First-principles data

- Hf2CrN3 [Immm], -0.75% biaxial strain in the (001) plane: DFT (PBEsol) wavenumber of the lowest-lying optical phonon at the Brillouin zone centre (negative if imaginary) 136.0 cm-1
- Cs2TlIrCl6 [Fm-3m]: vdW-DF-cx formation enthalpy -1.63 eV per atom
- BaPtCuZn [R3m]: r2SCAN+SOC formation enthalpy -0.50 eV per atom
- Hf6NiGa2 [P-62m]: DFT (r2SCAN) a 7.710 Å, lattice constant c 3.351 Å, mass per unit volume 12.21 g/cm³, mean nearest-neighbour (NN) spacing 2.745 Å